Computed values

6R-CaGe$_2$, geometry optimized at the r²SCAN level by r²SCAN + Boltzmann transport with a constant mean free path (remark: this method missed its lab check; the mean Hall coefficient's sign depends on the scattering that is assumed) -> ordinary weak-field Hall coefficient at 295 K (negative if electron-like) (field along a) -57.9 ×10⁻¹⁰ m³/C, ordinary weak-field Hall coefficient at 295 K (negative if electron-like) (field along c) -60.7 ×10⁻¹⁰ m³/C, ordinary weak-field Hall coefficient at 295 K (negative if electron-like) (averaged over directions) -58.8 ×10⁻¹⁰ m³/C